DFT results

Within B2GP-PLYP-D3(BJ)//ωB97X-D3(BJ), the gas-phase dissociative electron attachment e⁻ + WHCl → WCl⁻ + H (remark: not checked against measurements) is found to have a thermochemical threshold energy at 0 K of 1.42 eV.